DFT results

Formula & Space group & Functional & Result \\
\hline
Na2MgPo2 & Ibam & r2SCAN shifted to the HSE06 gap with spin–orbit coupling & refractive index along the a axis at 589 nm 2.85; RI at 589 nm (along b) 2.81; real part of the refractive index for E ∥ c at 589 nm 2.82 \\
Cs2Pt & P63/mmc & r2SCAN shifted to the HSE06 gap with spin–orbit coupling & refractive index at 589 nm (E ⊥ c) 3.50; real part of the refractive index for E ∥ c at 589 nm 3.75 \\
La3NbO7 & C2221 & r2SCAN shifted to the HSE06 gap & refractive index along the a axis at 589 nm 2.13; RI at 589 nm (along b) 2.14; real part of the refractive index for E ∥ c at 589 nm 2.10 \\
Rb2Sc2ZrS6 & C2/m & r2SCAN+rVV10 shifted to the HSE06 gap & refractive index at 589 nm normal to the ab plane 2.30; refractive index along the a axis at 589 nm 2.58; RI at 589 nm (along b) 2.58 \\
Mg2GaVO6 & R3 & r2SCAN shifted to the HSE06 gap & refractive index at 589 nm (E ⊥ c) 2.29; real part of the refractive index for E ∥ c at 589 nm 2.15 \\
Cs4Fe2S5 & P-1 & r2SCAN+rVV10 shifted to the HSE06 gap & n(589 nm) at 39° from the b axis 2.12; refractive index at 589 nm in a direction 33° from the a axis 2.17; n(589 nm) at 40° from c 2.38 \\
ScV2O6 & Cm & r2SCAN+U shifted to the HSE06 gap & n(589 nm) at 9° from c 2.28; RI at 589 nm (along b) 2.47; refractive index at 589 nm nearly parallel to a* 2.65 \\
Ge(BF4)2 & C2/m & r2SCAN+rVV10 shifted to the HSE06 gap & RI at 589 nm (along b) 1.54; refractive index at 589 nm in a direction 48° from the a axis 1.54; n(589 nm) at 27° from c 1.59 \\
Rb2Sm2ZrSe6 & C2/m & r2SCAN+rVV10 shifted to the HSE06 gap & refractive index at 589 nm normal to the ab plane 2.40; refractive index along the a axis at 589 nm 2.74; RI at 589 nm (along b) 2.75 \\
KPbPtBr6 & P1 & r2SCAN+rVV10 shifted to the HSE06 gap & refractive index at 589 nm nearly parallel to a* 2.38; n(589 nm) at 4° from the b axis 2.45; index of refraction at 589 nm almost perpendicular to the ab-plane 2.55 \\
KNaAmTaO5 & P4/nmm & r2SCAN shifted to the HSE06 gap & refractive index at 589 nm (E ⊥ c) 1.84; real part of the refractive index for E ∥ c at 589 nm 1.82 \\
Ba3Ti20O40 & C2/m & r2SCAN+U shifted to the HSE06 gap & RI at 589 nm (along b) 0.51; refractive index at 589 nm in a direction 57° from the a axis 2.18; n(589 nm) at 14° from c 2.19 \\
Cd3In2Cl8 & C2/m & r2SCAN+rVV10 shifted to the HSE06 gap & RI at 589 nm (along b) 1.96; n(589 nm) at 17° from c 1.97; refractive index at 589 nm in a direction 34° from the a axis 2.01 \\
C2H4N6O2 & C2/c & r2SCAN+rVV10 shifted to the HSE06 gap & n(589 nm) at 27° from c 1.81; RI at 589 nm (along b) 1.99; refractive index at 589 nm in a direction 37° from the a axis 2.24 \\
Ca3EuN2I2 & P3m1 & r2SCAN shifted to the HSE06 gap & refractive index at 589 nm (E ⊥ c) 2.41; real part of the refractive index for E ∥ c at 589 nm 2.47 \\
NiClF3 & P1 & r2SCAN+U+rVV10 shifted to the HSE06 gap & n(589 nm) at 31° from c 0.57; n(589 nm) at 36° from the b axis 1.41; n(589 nm) at 59° from the b axis 1.63 \\